| formula | space group | theory | superconducting gap parameter Δ [meV] | London magnetic penetration depth [nm] | coherence length in the superconducting state [nm] | electronic specific heat coefficient γ including electron-phonon enhancement [mJ/(K² mol of formula units)] | DOS at E_F summed over both spin channels [per eV per atom] | ħΩ_p [eV] |
|---|---|---|---|---|---|---|---|---|
| strontium lanthanum silver germanide SrLaAg2Ge2 | #164 | r²SCAN | 0.019 | 79 | 3400 | 9.0 | 0.46 | 2.9 |
| intermetallic YAg2In | #225 | r²SCAN | 0.018 | 48 | 6300 | 4.6 | 0.35 | 4.9 |
| La3Pd2CuIn3 | P-62m | r²SCAN | 0.053 | 72 | 1200 | 17 | 0.57 | 3.3 |
| lanthanum platinum silicide LaPtSi2 | #63 | r²SCAN | 0.022 | 50 | 5000 | 4.0 | 0.31 | 4.6 |